compound, system, theory, remark, quadrupole coupling C_Q of ¹⁷O [MHz]
low-density amorphous structure of InGaZnO4 at 5.53 grams per cubic centimetre, "O atom (bonded to 1 In, 1 Ga and 2 Zn; 3.26 Å from the defect) at an O vacancy (charge 0; the missing O was bonded to 2 In, 1 Ga and 1 Zn; nearest metals Zn at 1.5 Å, Ga at 1.6 Å, In at 2.3 Å, In at 2.6 Å and Zn at 3.8 Å)", HSE06 on r²SCAN geometries, "such values missed their lab check; a learned potential made the glass; the sign means little, as η is near 1", -4.00